DFT results

SbInS3 (R3c) | LDA | formation energy from the elements -0.5 eV/atom
ZnHg3S4 (Amm2), on the lattice of ZnHg3Se4 | PET-OMAD-S (machine-learned potential) (remark: without LO-TO splitting) | highest-frequency Γ mode without LO–TO splitting 249 cm^-1
Ta4CO (C2/m), cell parameters taken from Ta4CN | PBEsol | computed band-gap energy 0.0 eV
TiMnAl2 (P4/mmm) | PBEsol+SOC | DOS within ~0.4 eV of EF 0.751 states/eV per atom | max. atomic spin moment ms 2.253 μ_B | magnitude of the largest atomic orbital magnetic moment 0.024 μ_B
ordered AlP0.75As0.25 (Amm2) | mBJ | hole effective mass (harmonic mean over directions) 0.403 m₀
TiAuSi2 (P4/mmm) | PBEsol | ρλ figure of merit for basal-plane transport 12.74 10⁻¹⁶ Ω m² | c-axis resistivity scaling figure of merit (ρ0λ) 10.36 10⁻¹⁶ Ω m²
Ge2SnTe4 (C2/m) | r²SCAN | computed band-gap energy 0.0 eV
KLaCs2I6 (R3) | r²SCAN | lowest optical phonon frequency at Γ (imaginary shown as negative) 10.98 cm^-1 | average electronic part of the relative permittivity 2.999 | long-wavelength refractive index n∞ averaged over polarisation directions 1.732 | optical birefringence (extraordinary minus ordinary) -0.003
ordered ZnS0.25Se0.75 (P3m1), (0001)-plane biaxial strain: -0.5% | r²SCAN | unit cell dimension a 3.932 Å | lattice parameter c 13.02 Å | ρ_calc 5.054 g cm⁻³ | ⟨dNN⟩ 2.400 Å | shortest S nearest-neighbour distance 2.336 Å | longest S–X distance (X = first-shell neighbor) 2.380 Å
Ba2SrGa2O6 (C2/m) | SevenNet-0 (machine-learned potential) | formation energy from the elements -2.3 eV/atom
ordered CdAs0.5P1.5 (C2) | B1WC | computed band-gap energy 1.4 eV
NaFeS3 (R-3), (0001)-plane biaxial strain: +2% | r²SCAN | atomic volume 19 Å³ per atom